First-principles data

We ran HSE06 hybrid DFT on Pb on Zr's site in amorphous ZrO2 (mean over sites) (remark: this method missed its lab check; a learned potential made the glass; only 2 of 6 sites gave a value) and found that its vertical charge transition level above the VBM, charge +1 to 0 is 2.23 eV and its vertical charge transition level below the CBM, charge +1 to 0 is 3.04 eV.
When amorphous As7Se65Te28 is calculated with r²SCAN+rVV10 (remark: a learned potential made the glass), the static relative permittivity is 22.9.
When Al-Si-B-O-N glass (cation ratio Al:Si:B = 60:32:8, N/(N+O) = 0.5) is calculated with r2SCAN meta-GGA (remark: a learned potential made the glass), the static relative permittivity is 7.754.
When Ge–Sb–Se glass (16 at.% Ge, 14 at.% Sb and 70 at.% Se) is calculated with a learned potential, the mass density (ρ) is 4.419 g/cm3 and the atom density is 31.701 atoms/nm³.